Computed values

HSE06 run on interstitial Zn near the interface of amorphous HfO2 on amorphous In3GaZn2O8, 7.0 Å into the amorphous In3GaZn2O8 from interface 2, bonded to 4 O at charge +2 (remark: one site in one model) finished: net spin moment, q = +2 = 0.00 μB, shortest interatomic distance from the Zn atom to a bonded neighbour, O, charge state +2 = 1.907 Å, intrinsic atomic orbital (IAO) partial charge of Zn in charge state +2 = 1.52 e
r2SCAN run on amorphous Ga-Zn-O with Ga:Zn = 5:1, Ga atom (bonded to 4 O; 3.62 Å from the defect) at interstitial H (charge -1; as H on metal; nearest metals Ga at 1.6 Å, Ga at 2.7 Å, Ga at 3.2 Å, Ga at 3.2 Å and Zn at 3.4 Å) (remark: not checked against measurements; a learned potential made the glass; usually not the lowest form at this charge; includes a lasting rearrangement of the glass; without the cell's charged background, about 0.2 eV higher per unit of positive charge; with the core hole its sign may differ) finished: Ga 1s XPS binding energy shift (initial-state approximation) referenced to the mean of all Ga sites in the defect-free film = 0.32 eV, initial-state chemical shift of the Ga 1s XPS binding energy from the same atom's defect-free value = -0.07 eV
HISS run on wurtzite GaN (P63mc), B on Ga's site next to Li on Ga's site, net spin 0 μB at charge 0 and 1 μB at charge -1 (remark: the same atoms are lower as another defect; a lower electronic state was found; the carrier changes its orbital on the way; one vibration describes it poorly; from an extrapolated curve; such barriers missed their lab check, and real ones can be far lower) finished: classical activation energy for electron capture at charge 0, from the CC diagram = 0.12 eV
RPBE on r2SCAN geometries run on N-modified Mo(100) (7.6 N nm⁻² added to the bare surface), recoil ejection of N from the surface, N bonded to 4 Mo atoms of the slab and 0.03 Å lower than the highest atom, initial velocity along the outward normal, 0.79 nm² supercell, T = 0 K (remark: the same calculation in r2SCAN missed its lab check on differences between elements' cohesive energies) finished: single-point removal energy of neutral N with no geometry optimization = 6.80 eV
RPBE//rev-vdW-DF2 run on the reaction CH2C(C)CH2* → CH2C(C)CH* + H* on Al/Ru-terminated RuAl(110) (remark: not checked against measurements) finished: ΔE_rxn (species adsorbed separately) = 0.02 eV
HSE06 (partly with r2SCAN force constants) + T-matrix run on 4H-SiC, Sb(C) defect, 4H, C(h) site, q = +1 (remark: not checked against measurements; the defect's scattering is probably a little low; a charged defect's resonance can depend on the cell's size; from a small supercell, whose images affect the defect strongly) finished: ν_res, lowest resonant scattering frequency of phonons, sharp or broad, from phase shifts = 4.2 THz
r2SCAN+rVV10//rev-vdW-DF2 run on decomposition of WOCl₄* to WOCl₃* + Cl* over silicon-terminated tetragonal WSi₂(112) with preadsorbed tungsten (18.5 atoms/nm²), cell cross-section 1.24 nm^2 (remark: the same calculation in rev-vdW-DF2 missed its lab check on clean surfaces' barriers; the layer is metastable; further bonds break past the saddle) finished: transition-state level on the energy profile, with the gas-phase reactant as zero = -8.13 eV
HSE06+D3(BJ) run on vacant S site near the amorphous Al₂O₃/monolayer MoS₂ interface, distance 1.5 Å from interface 1 into the MoS₂ monolayer, site bonded to 3 Mo atoms (remark: one site in one model; a broken-symmetry spin state; this method missed its lab check; includes rebonding) finished: vertical transition level εv(0 → -1) above the monolayer MoS₂ valence band maximum = 1.71 eV, structural relaxation energy after vertical charging, q = 0 to q = -1 = 0.31 eV, vertical transition level εv(-1 → 0) above the monolayer MoS₂ valence band maximum = 1.13 eV, structural relaxation energy after vertical charging, q = -1 to q = 0 = 0.27 eV, ΔQ (0/-1) = 5.0 amu^½ Å
PBEsol on r2SCAN geometries run on Mo₃Si (#223), vacancy-assisted Ag migration, occupying the Mo lattice site, associated with a missing Mo atom (remark: not checked against measurements) finished: impurity–vacancy binding energy (positive if attractive) = 1.48 eV
r2SCAN+rVV10 run on polar orthorhombic (Pca21) HfO2 with Sr on 6.25% of the cation sites and compensating vacancies on 3.12% of the O sites, (001) film at -2% biaxial strain, one quasi-random Hf30Sr2O62 cell, uniform polarization reversal through the tetragonal structure (remark: the tetragonal structure is distorted) finished: saddle-point volume per cation site = 32.78 Å³, computed band gap (at the transition state) = 4.16 eV
HSE06 run on substitutional phosphorus on the carbon site in the vicinity of the polar-face 4H-SiC/SiO₂ interface, in 4H-SiC, 1.2 Å from Si-face SiO₂/4H-SiC(0001) interface 1, site coordinated by 4 Si (remark: one site in one model; shallow levels aren't counted) finished: stable charge state across the 4H-SiC band gap = 1 e
r2SCAN on HSE06 geometries run on alpha-Al2O3 (R-3c), Cl on O's site next to Y on Al's site, charge 0, spin 1/2, about C1 symmetry, nucleus: Al with 5 O at 1.78 to 2.03 Å and 1 Cl at 2.12 Å, 4.15 Å from the atom with the most spin (remark: this charge is never the stable one) finished: ²⁷Al quadrupolar coupling constant = -6.87 MHz, Voronoi atomic spin population ρ = 0.040 electrons
r2SCAN on HSE06 geometries run on ordered Hf₀.₅Zr₀.₅O₂ (#7), Al(Zr)–Hᵢ, polar orthorhombic phase, Hf and Zr in alternate (001) planes, charge -1, spin 1/2, about C1 symmetry, nucleus: O with 2 Zr at 2.11 to 2.30 Å and 2 Hf at 2.13 to 2.17 Å, 2.3 Å from the atom with the most spin (remark: this charge is never the stable one) finished: eQV_zz/h at the ¹⁷O nucleus = -1.06 MHz, Voronoi atomic spin population ρ = 0.078 electrons
r2SCAN+rVV10 run on amorphous SrTiO3, reaction Ti-O + H2 → Ti-H + H-O of one molecule with one Ti-O bond, at one 1.84 Å bond picked for a low product, with the attacked Ti bonded to 5 O, and the leaving O to 1 Ti and 4 Sr at angles of 89°, 95°, 105° and 159° to the bond, at the transition state (remark: a learned potential made the glass; other bonds change too; reducing the cations instead may be far more favourable; the attacked bond doesn't fully break) finished: imaginary frequency ν‡ with the rest of the glass network frozen = 839 cm⁻¹, distance between the attacked Ti and the leaving O = 2.03 Å, distance from the molecule-derived attacking H to the attacked Ti site = 2.14 Å, H(attacking)–H(transferred) distance = 0.96 Å, d(O_leaving–H_transferred) = 1.30 Å
r2SCAN run on amorphous In-Ga-O with In:Ga = 1:5, Ga atom (bonded to 5 O at 1.85 to 2.10 Å), defect-free quenched configuration #6 (remark: such values missed their lab check; a learned potential made the glass) finished: gallium-71 quadrupolar coupling C_Q = -20.3 MHz, EFG asymmetry parameter η = 0.51
HSE06-D3(BJ)//r2SCAN+rVV10 with a ωB97M-V cluster correction run on (101)-oriented alpha-cristobalite SiO₂ with a silanol number of 4.9 OH/nm2 (all single silanols), reaction Ge-O-H* + ZrCl4 → Ge-O-ZrCl3* + HCl (next cycle's ligand exchange; following O-H* + GeCl4 → O-GeCl3* + HCl and then O-GeCl3* + H2O → O-GeCl2(OH)* + HCl and then O-GeCl2(OH)* + H2O → O-GeCl(OH)2* + HCl and then O-GeCl(OH)2* + H2O → O-Ge(OH)3* + HCl; the grafted Ge is bonded to one O of the surface), slab area 1.63 nm² per cell (remark: r2SCAN+rVV10 missed its lab check on barriers; a lower path may exist) finished: intrinsic activation energy (adsorbed state to transition state) = 1.13 eV, E(TS) − E(separated reactants) = -0.64 eV, reverse energy barrier from the product state before desorption = 0.35 eV, overall ΔE‡ including the desorption step (greatest rise from any state to any that follows it) = 1.28 eV